Computed values

Calculations on the initial uptake of MoCl5 after the inhibitor ethanol (100 Pa; a full layer wherever it stays) on bare Mo(110) versus β-Si3N4(0001) with 6.0 OH and 6.0 NH per nm² (precursor at 10 Pa) with transition-state theory on optB88-vdW//r2SCAN+rVV10 (no better than guessing on published processes) (remark: r2SCAN+rVV10 missed its lab check on sticking probabilities; first steps on ideal surfaces, not a film's selectivity; the slab has a lower form; this approach missed its lab check on selectivity; uptake on Mo(110) is rough; uptake on hydroxylated Si3N4 may be too high) yield a log10 of the uptake rate on Mo(110) over that on hydroxylated Si3N4 (400 °C) of 4.2 and a log10 of the uptake rate on Mo(110) over that on hydroxylated Si3N4 (550 °C) of 4.2.